Computed values

compound, system, functional, remark, result
bare Cu(111), "MoCl5 adsorbed on a full inhibitor layer of pyridine (bound by pyridine → C5H4N* + ½ H2; 4.7 per nm²), 1.48 nm² cell", transition-state theory on rev-vdW-DF2//r2SCAN+rVV10, "not checked against measurements; each molecule is taken to wait as the bound ion; the adsorbed precursor is ionized, so this holds only at about one per cell; with estimated vibrations", Arrhenius activation energy of molecular desorption at 400 °C 1.90 eV; log10 of the molecular desorption rate constant in s⁻¹ at 250 °C -1.5; log10 of the molecular desorption rate constant in s⁻¹ at 400 °C 2.6; log10 of the molecular desorption rate constant in s⁻¹ at 550 °C 5.2
bare Ru(0001), "p-toluidine adsorbed, 1.01 nm² cell", transition-state theory on rev-vdW-DF2//r2SCAN+rVV10, this method missed its lab check on desorption, Arrhenius activation energy of molecular desorption at 250 °C 3.13 eV; log10 of the molecular desorption rate constant in s⁻¹ at 150 °C -17.4; log10 of the molecular desorption rate constant in s⁻¹ at 250 °C -10.2; log10 of the molecular desorption rate constant in s⁻¹ at 350 °C -5.4; log10 of the molecular desorption rate constant in s⁻¹ at 450 °C -1.9